Calculated properties

Within r2SCAN+U, Ba2 F8 V1 (C2/m, no. 12) is found to have a density of 4.67 g/cm³.
Within r2SCAN, Ga10 Ru3 Yb2 (P4/mbm, no. 127) is found to have a density of 9.05 g/cm³.